DFT results

Compound	Symmetry	Case	Method	Remark	E_surf [J/m^2]
orthorhombic Au-Sn compound AuSn (001)	Pnma, No. 62	11.1 Å thick film	HSEsol	doubtful: it includes the strain energy of another functional's geometry	0.8